Sc$_{2}$Pd$_{3}$Ag (P4mm), +2% (001) biaxial strain, out-of-plane dimension fixed / r²SCAN / density of states within about 0.2 eV of the Fermi energy: 0.562 states/eV per atom / strain-induced change in total energy: 10.11 meV per atom / average of the two in-plane principal stresses (tension taken as positive): 4.637 GPa
AuSbO2 (P63/mmc) / PBEsol (remark: without LO-TO splitting) / highest optical phonon frequency at Γ: 605 cm⁻¹
Ag$_{2}$CuNTe$_{4}$ (I$\bar{4}$2m) / PBEsol / atomic volume: 25.0 Å^3/atom
InGaSSe (Pmn2$_{1}$), +2% (001) biaxial strain / PBEsol (remark: doubtful: it relaxed to a cell whose proportions differ from the given one's by over 8%) / direction-averaged hole mass m$_{h}$ (harmonic mean): 0.541 m_0 / strain-induced change in total energy: 3.087 meV per atom / average of the two in-plane principal stresses (tension taken as positive): 1.238 GPa
ordered Co$_{2}$Si$_{0.5}$Ge$_{0.5}$ (Pmc2$_{1}$) / PBEsol / enthalpy of formation: -0.37 eV/atom
L12 TaIr$_{3}$ / OFR2 / density of states within about 0.2 eV of the Fermi energy: 0.353 states/eV per atom / average band velocity magnitude at E$_{F}$: 6.171 10⁵ m/s
La5Cd2Sn (I4/mcm), -1.2% biaxial strain in the (001) plane / HSE06 / atomic volume: 32.5 Å^3/atom
MnAu$_{5}$ (Pmmn) / BEEF-vdW (remark: doubtful: it includes the strain energy of another functional's geometry) / enthalpy of formation: 0.01 eV/atom